Calculated properties

fergusonite LuTaO4 (space group C2/c, No. 15), gap: G0W0 | G0W0 from r²SCAN | calculated smallest direct gap from G₀W₀, neglecting the electron–hole interaction: 6.49 eV